Compound & System & Theory & Remark & Lower bound on the transition state's imaginary frequency [cm-1] \\
\hline
Si(111), with one Cl on each top Si atom & etch step (*Si)3SiCl + MeOH(g) → (*Si)3Si(OCH3) + HCl(g) (MeOH replacing Cl), 1.15 nm² cell & r²SCAN+rVV10 & so low a frequency is only rough & 175 \\